Q: What does HSE06+D3(BJ) give for C2H12F6N6Ti in C2/m (remark: without LO-TO splitting)?
A: The highest Γ-point phonon frequency is 3607 cm-1.

Task: estimate the revTPSS result for Ru2NiAl2 in I4mm.
Answer: DOS within ~0.2 eV of E$_{F}$ 1.063 states/eV per atom

Q: What does r2SCAN meta-GGA give for BaMgAgGa in R3m (+3.6% uniaxial strain along [0001], other dimensions held)?
A: The DOS within ~0.2 eV of E$_{F}$ is 0.616 states/eV per atom, the average v$_{F}$ is 3.795 10⁵ m/s and the σ$_{uniaxial}$ (tensile > 0) is 1.954 GPa.

Task: estimate the SevenNet-l3i5 (machine-learned potential) result for Ti$_{2}$FeS$_{4}$ in Fd$\bar{3}$m (remark: not the ground state).
Answer: enthalpy of formation -1.06 eV per atom